{"formula": "amorphous InGaZnO4", "case": "Zn atom (bonded to 4 O at 1.91 to 2.02 Å), defect-free, quenched sample 3", "xc": "LAK on r2SCAN geometries", "remark": "such values missed their lab check; a learned potential made the glass", "⁶⁷Zn quadrupole coupling constant (C_Q) [MHz]": 13.5}
{"formula": "ordered Hf0.5Zr0.5O2", "sg": "Pc", "case": "carbon–vacancy complex (C_O–V_O), polar orthorhombic phase, Hf and Zr in alternate (001) planes, charge +1, spin 1/2, on the O site with 2 Hf and 2 Zr at a mean 2.19 Å and the O site with 2 Hf and 2 Zr at a mean 2.19 Å, about C1 symmetry, nucleus: Zr with 6 O at 2.06 to 2.37 Å and 1 C at 2.45 Å, 2.45 Å from the atom with the most spin", "xc": "DD-PBE0 on HSE06 geometries", "remark": "this charge is never the stable one", "e²qQ/h (⁹¹Zr) [MHz]": -17.8, "Voronoi spin population of the atom [electrons]": 0.041}